Calculated properties

formula	symmetry	system	theory	cell volume per atom [Å^3/atom]
MgZrF₆	P4/mmm	(001)-plane biaxial strain: +2.4%	LDA	16.8